Crystal, System, Theory, d_min(Cu-Mo) [Å], q_Bader(Cu solute) [e], Expansion normal to the boundary relative to the clean boundary [Å]
Cu at the (114)[1-10] Σ9 STGB of bcc Mo, "substitutional at Mo site, 2.37 solute atoms/nm²", r²SCAN, 2.52, -0.66, -0.16